Simulation summary

According to MACE-MPA-0 (machine-learned potential), the Mo-Cu-Co compound MoCu₃Co₂ (P6̄m2, No. 187) has a lowest zone-centre optic mode frequency (negative when imaginary) of 52.12 1/cm. At the rigid-ion Morse (force field) level, NiCr₂SnO₆ (nickel chromium tin oxide) (R3, No. 146) shows a lowest zone-centre optic mode frequency (negative when imaginary) of 184.9 1/cm. At the PET-OMat-S (machine-learned potential) level, the Zr-Ir-Cu-In compound ZrIrCuIn (F4̄3m, No. 216) shows a lowest zone-centre optic mode frequency (negative when imaginary) of 81.67 1/cm. According to HSE06, the Ta-Nb-Pt compound TaNbPt (Fmmm, No. 69) has a lowest zone-centre optic mode frequency (negative when imaginary) of 93.26 1/cm. At the SevenNet-l3i5 (machine-learned potential) level, Ga₄InP₄Sb (Cm, No. 8) shows a lowest zone-centre optic mode frequency (negative when imaginary) of 66.06 1/cm. According to r2SCAN+D3(BJ)-ATM, C9H6FNO3Se (P-1) has a lowest zone-centre optic mode frequency (negative when imaginary) of 36.78 1/cm, an average high-frequency dielectric constant of 2.866 and an isotropically averaged refractive index n(λ → ∞) of 1.693. According to GGA-PBEsol, Au₂GeLaSb (P4/nmm, No. 129) has a lowest zone-centre optic mode frequency (negative when imaginary) of -48.48 1/cm. According to PET-MAD-S 1.6 (machine-learned potential), BiK₄Na₂P (P6̄m2, No. 187) has a lowest zone-centre optic mode frequency (negative when imaginary) of 49.93 1/cm. According to GGA-PBEsol, BaCa2Pb (Cmcm) has a lowest zone-centre optic mode frequency (negative when imaginary) of 47.35 1/cm. According to Stillinger-Weber (force field), ZnHg4S2Se3 (Imm2) has a lowest zone-centre optic mode frequency (negative when imaginary) of 37.06 1/cm. At the MACE-MPA-0 (machine-learned potential) level, BaCrF6 (Fm-3m) shows a lowest zone-centre optic mode frequency (negative when imaginary) of 67.43 1/cm. According to SevenNet-0 (machine-learned potential), Li₃SSbSe₃ (R3m, No. 160) has a lowest zone-centre optic mode frequency (negative when imaginary) of 59.21 1/cm. At the GGA-PBEsol level, AgCa₂AlTe₄ (silver calcium aluminum telluride) (I4̄2m, No. 121) shows a lowest zone-centre optic mode frequency (negative when imaginary) of 26.21 1/cm. At the PET-OMat-S (machine-learned potential) level, ZrLiGe (zirconium lithium germanide) (I4/mmm, No. 139) shows a lowest zone-centre optic mode frequency (negative when imaginary) of 84.10 1/cm. At the r2SCAN+D3(BJ) level, C₂H₂N₆O₄ (P2₁/c, No. 14) (under 4.5 GPa pressure) shows a lowest zone-centre optic mode frequency (negative when imaginary) of 48.70 1/cm. At the PET-MAD-S 1.6+D3(BJ) (machine-learned potential) level, Mg2Cd2Se3Te (C2) shows a lowest zone-centre optic mode frequency (negative when imaginary) of 49.37 1/cm. At the GGA-PBEsol level, CrAs2 (P-6m2) shows a lowest zone-centre optic mode frequency (negative when imaginary) of 168.5 1/cm. At the GGA-PBEsol level, Ba2GaNbO6 (P4/mmm) (-2.4% uniaxial strain along [100], other dimensions held) shows a lowest zone-centre optic mode frequency (negative when imaginary) of -128.7 1/cm. According to SevenNet-l3i5 (machine-learned potential), CNb₂Si (P6₃/mmc, No. 194) has a lowest zone-centre optic mode frequency (negative when imaginary) of 88.16 1/cm. At the SevenNet-0 (machine-learned potential) level, In₄O₈Si (C2/m, No. 12) shows a lowest zone-centre optic mode frequency (negative when imaginary) of -282.8 1/cm. According to rev-vdW-DF2, Cl (elemental chlorine) (Cmce, No. 64) (under 6 GPa pressure) has a lowest zone-centre optic mode frequency (negative when imaginary) of 70.20 1/cm. According to PBEsol+D3(BJ), ClISr (C2/m, No. 12) has a lowest zone-centre optic mode frequency (negative when imaginary) of 43.87 1/cm. At the GGA-PBEsol level, the Sr-Au-Cd compound Sr₄AuCd₃ (Pmm2, No. 25) (remark: doubtful: it relaxed to a cell whose proportions differ from the given one's by over 8%) shows a lowest zone-centre optic mode frequency (negative when imaginary) of 33.08 1/cm. At the rVV10 level, FePdAs (P4/nmm) shows a lowest zone-centre optic mode frequency (negative when imaginary) of 71.14 1/cm. At the SevenNet-0 (machine-learned potential) level, PtAuO₂ (platinum gold oxide) (P2/m, No. 10) shows a lowest zone-centre optic mode frequency (negative when imaginary) of -50.37 1/cm. According to MACE-MPA-0 (machine-learned potential), Ag2AlO4 (I41/a) has a lowest zone-centre optic mode frequency (negative when imaginary) of -173.7 1/cm. According to r²SCAN, ordered KBr₀.₅I₀.₅ (P4/mmm, No. 123) has a lowest zone-centre optic mode frequency (negative when imaginary) of 33.83 1/cm. At the PET-OMAD-S (machine-learned potential) level, Cu₂HgSSnTe₃ (Cm, No. 8) shows a lowest zone-centre optic mode frequency (negative when imaginary) of 28.96 1/cm. At the GGA-PBEsol level, BaAu3Ni2 (P6/mmm) shows a lowest zone-centre optic mode frequency (negative when imaginary) of 68.70 1/cm. At the PET-OMat-S (machine-learned potential) level, L10 FeNi2Ga (I4/mmm) shows a lowest zone-centre optic mode frequency (negative when imaginary) of 171.8 1/cm. According to PET-OMat-S (machine-learned potential), the La-Ag-Cd-Ga compound La₄Ag₂CdGa (R3̄m, No. 166) has a lowest zone-centre optic mode frequency (negative when imaginary) of 35.67 1/cm. According to PET-MAD-S 1.6 (machine-learned potential), Cu2CdGeSe3Te (Cm) has a lowest zone-centre optic mode frequency (negative when imaginary) of 45.62 1/cm.